Computed values

Compound; Space group; System; Theory; Remark; Result
cubic AuMgCa4; F-43m; -; r2SCAN+SOC; -; mean density of states in a window of roughly ±0.4 eV centred on EF 0.841 states/eV per atom
rhombohedral SnCaN2; R-3m; neutral calcium-on-tin antisite defect (CaSn), 28 atoms per supercell; PBEsol+D3(BJ); doubtful: the moment doesn't fit the electron count, so bands are partly filled on this k-mesh; "total spin moment ms of the cell 0.743 μB; highest spin moment of any atom 0.084 μB"
Cr2Co5Ir; I4/mmm; -; BLYP; doubtful: it includes the strain energy of another functional's geometry; enthalpy of mixing ΔH_mix from the Pm-3m end members CrIr3 and CrCo3 18.71 meV/atom
trigonal GaIn5As6; P3m1; neutral indium vacancy defect (VIn) (site 1 of 5), 36 atoms per supercell, pure elements as reference; vdW-DF2; doubtful: it includes the strain energy of another functional's geometry; E_f 1.29 eV
Ti3TaSn2; P-3m1; (10-10) surface, 8.1 Å film; HSE06 hybrid DFT; -; mean density of states in a window of roughly ±0.2 eV centred on EF 0.745 states/eV per atom
monoclinic SrBaGeO4; P2_1/m; substitutional lanthanum impurity at the barium site (LaBa), La doping level: 25%; r2SCAN meta-GGA; doubtful: the result may have an error that comes from the set-up or the analysis; ⟨dNN⟩ (dopant site, 8-fold coordination) 2.698 Å
tetragonal InRh4Mg5; P4/mmm; (110) surface plane, t_film = 4.4 Å; HISS; doubtful: it includes the strain energy of another functional's geometry; specific surface energy 1.52 J/m²
cubic GaRh2Mn; Fm-3m; -; r2SCAN+rVV10; -; magnetic moment 1.09 μB per atom
rhombohedral Hg3MgSeTe3; R3m; (11-20) surface plane, t_film = 6.8 Å; GGA-PBEsol; -; specific surface energy 0.23 J/m²
CsMnInCl6; P312; -; vdW-DF2; doubtful: it includes the strain energy of another functional's geometry; formation enthalpy -1.53 eV atom⁻¹
hexagonal Sn2Zn3Au2; P6_3/mmc; substitutional gallium impurity at the tin site (GaSn), 1 out of 12; HSE06 hybrid DFT; -; ΔE_sub -0.22 eV
tetragonal ZnCdSe2; I-42d; neutral zinc-on-cadmium antisite defect (ZnCd), 32 atoms per supercell, pure elements as reference; HSE06 hybrid DFT; -; E_f -0.11 eV